First-principles data

Al2Y [Fd-3m], 0.2 at.% excess Al by PBEsol + dilute-defect thermodynamics (remark: the same calculation in r2SCAN missed its lab check on diffusion in compounds; a lower path may exist) => effective activation energy at 300 °C of diffusion by the Y interstitial, formation plus migration 7.10 eV